Simulation summary

When K2Cd2SnAs [No. 99] is calculated with phonons alone in PBEsol, at 300 K, the electron MFP at 300 K is 14.9 nm.